Formula, Case, Theory, Remark, Result
InGaZnO₄ quenched into the amorphous state at 3 K ps⁻¹, "Zn atom (bonded to 5 O at 2.00 to 2.30 Å), defect-free quenched configuration #8", r2SCAN with semicore states, such values missed their lab check; a learned potential made the glass, electric quadrupole interaction constant C_Q(⁶⁷Zn) -21.4 MHz
a-InGaZnO (In:Ga:Zn = 1:1:2), "Zn atom (bonded to 3 O; to 4 O without the defect; 2.91 Å from the defect) at an O vacancy holding two H (charge +2; as one H on metal and a hydroxyl; the missing O was bonded to 2 In and 2 Zn; nearest metals Zn at 1.8 Å, In at 2.1 Å, In at 2.4 Å, Zn at 3.0 Å and Ga at 3.4 Å)", HSE06 on r2SCAN geometries, such values missed their lab check; a learned potential made the glass, electric quadrupole interaction constant C_Q(⁶⁷Zn) 55.6 MHz
"indium zinc oxide (amorphous, 1 In per 3 Zn)", "Zn atom (bonded to 5 O; 2.56 Å from the defect) at interstitial H (charge +1; as a hydroxyl; nearest metals Zn at 2.3 Å, Zn at 2.4 Å, Zn at 2.4 Å, Zn at 2.6 Å and Zn at 2.6 Å)", LAK on r2SCAN geometries, "such values missed their lab check; a learned potential made the glass; the sign means little, as η is near 1", electric quadrupole interaction constant C_Q(⁶⁷Zn) 9.9 MHz
amorphous In-Ga-Zn oxide (In:Ga:Zn = 1:1:4), "Zn atom (bonded to 4 O; 3.89 Å from the defect) at an O vacancy (charge +2; the missing O was bonded to 1 In, 1 Ga and 2 Zn; nearest metals Zn at 1.7 Å, Zn at 2.1 Å, Ga at 2.3 Å, In at 2.7 Å and Zn at 3.1 Å)", r2SCAN meta-GGA, such values missed their lab check; a learned potential made the glass, electric quadrupole interaction constant C_Q(⁶⁷Zn) 23.7 MHz; asymmetry parameter of the nuclear quadrupole interaction 0.33